[DFT (PBEsol)] GaAlN2 (space group Pmn21, orthorhombic), biaxial ε∥ = -1.5%, (100) plane: longest distance from N to its first shell of neighbours = 1.941 Å, strain normal to the (100) plane = 1.038 %
[DFT (PBEsol)] TaNbN2 (space group Pmm2), at 3 GPa: longest distance from N to its first shell of neighbours = 2.227 Å, change in volume = -0.843 %
[r2SCAN meta-GGA] Ta2Nb2CN3 (space group Cm, monoclinic), uniaxial strain ∥ [100]: -1.5%: longest distance from N to its first shell of neighbours = 2.363 Å, mean transverse strain = 0.521 %
[DFT (PBE)] Ti2N2O (space group Cc), -2.4% biaxial strain in the (001) plane: longest distance from N to its first shell of neighbours = 2.289 Å, strain normal to the (001) plane = 2.030 %
[DFT (PBEsol)] Hf2TiNbN4 (space group Pmmm), -2% biaxial strain in the (100) plane: longest distance from N to its first shell of neighbours = 2.245 Å, strain normal to the (100) plane = 1.614 %
[DFT (PBEsol)] HfTiN (space group Cmmm), -3% biaxial strain in the (100) plane: longest distance from N to its first shell of neighbours = 2.144 Å, strain normal to the (100) plane = 1.722 %
[DFT (PBEsol)] La8N4S3Se3 (space group Pm, monoclinic), biaxial ε∥ = -0.75%, (001) plane: longest distance from N to its first shell of neighbours = 2.414 Å, strain normal to the (001) plane = 0.614 %
[DFT (PBEsol)] In5Sc3N8 (space group Cmm2), +1.5% biaxial strain in the (010) plane: longest distance from N to its first shell of neighbours = 2.187 Å, strain normal to the (010) plane = -1.250 %
[r²SCAN+rVV10] AlBN2 (space group Pmm2): longest distance from N to its first shell of neighbours = 1.556 Å
[DFT (PBEsol)] Ta6CN5 (space group P2/m), at 3 GPa: longest distance from N to its first shell of neighbours = 2.219 Å, change in volume = -0.830 %
[DFT (PBEsol)] Ta3CN2 (space group Pmm2, orthorhombic), uniaxial strain ∥ [100]: -2.4%: longest distance from N to its first shell of neighbours = 2.162 Å, mean transverse strain = 0.513 %
[DFT (PBEsol)] BC2N (space group P2221, orthorhombic), biaxial ε∥ = -2.4%, (010) plane: longest distance from N to its first shell of neighbours = 1.564 Å, strain normal to the (010) plane = 0.782 %
[DFT (PBE)] Al2InN3 (space group Cmc21, orthorhombic), biaxial ε∥ = -1.5%, (001) plane: longest distance from N to its first shell of neighbours = 1.914 Å, strain normal to the (001) plane = 0.870 %
[DFT (PBEsol)] Nb2WCrN4 (space group Amm2, orthorhombic): longest distance from N to its first shell of neighbours = 2.195 Å
[DFT-LDA] TaMo5N6 (space group C2/m, monoclinic), biaxial ε∥ = +3%, (001) plane: longest distance from N to its first shell of neighbours = 2.216 Å, strain normal to the (001) plane = -1.586 %
[rev-vdW-DF2] BN (space group Fmm2, orthorhombic), biaxial ε∥ = +3%, (010) plane: longest distance from N to its first shell of neighbours = 1.494 Å, strain normal to the (010) plane = 0.151 %
[DFT (PBEsol)] HfGe4SiN8 (space group C2/m, monoclinic), uniaxial strain ∥ [001]: -2.25%: longest distance from N to its first shell of neighbours = 2.112 Å, mean transverse strain = 0.503 %
[r2SCAN meta-GGA] ZrNb5N6 (space group Cmmm): longest distance from N to its first shell of neighbours = 2.342 Å
[DFT (PBE)] ferroelectric NaNO2, uniaxial strain ∥ [010]: +1%: longest distance from N to its first shell of neighbours = 1.273 Å, mean transverse strain = -0.310 %
[r2SCAN meta-GGA] Ti2CN (space group Pmmn), +1.6% uniaxial strain along [010]: longest distance from N to its first shell of neighbours = 2.173 Å, mean transverse strain = -0.285 %
[DFT (PBEsol)] B3NP2 (space group Imm2, orthorhombic), biaxial ε∥ = +3%, (100) plane: longest distance from N to its first shell of neighbours = 1.738 Å, strain normal to the (100) plane = -0.675 %
[DFT (PBE)] ZrGeSi4N8 (space group Pm, monoclinic), biaxial ε∥ = -3.6%, (001) plane: longest distance from N to its first shell of neighbours = 1.870 Å, strain normal to the (001) plane = 2.600 %
[DFT (PBE)] Sc5InN6 (space group P2/m, monoclinic), uniaxial strain ∥ [010]: -2%: longest distance from N to its first shell of neighbours = 2.362 Å, mean transverse strain = 0.413 %
[DFT (PBE)] AlGaNSb (space group Pc, monoclinic), uniaxial strain ∥ [001]: +0.5%: longest distance from N to its first shell of neighbours = 2.175 Å, mean transverse strain = -0.095 %